First-principles data

c-elemental silicon, Fe-Au pair (Fe_i–Au_Si), charge 0, spin 3/2, about Cs symmetry, nucleus: Si with 4 Si at 2.34 to 2.41 Å and 1 Fe at 2.40 Å, 2.4 Å from the atom with the most spin, mean of 2 alike by DD-PBE0 on HSE06 geometries (remark: the isotropic part lacks core polarization) → isotropic ²⁹Si hyperfine coupling a 2.25 MHz, axial ²⁹Si hyperfine coupling b (A∥ = a + 2b) 1.97 MHz
4H-carborundum, O-Si pair (O_i–Si_C), 4H polytype, charge -1, spin 1/2, on the hexagonal site of C, about Cs symmetry, nucleus: Si with 1 O at 1.82 Å, 3 C at 1.89 to 1.90 Å and 1 Si at 2.24 Å, 2.24 Å from the atom with the most spin by r2SCAN on HSE06 geometries (remark: this charge is never the stable one; the isotropic part lacks core polarization) → isotropic ²⁹Si hyperfine coupling a -75.0 MHz, axial ²⁹Si hyperfine coupling b (A∥ = a + 2b) -21.3 MHz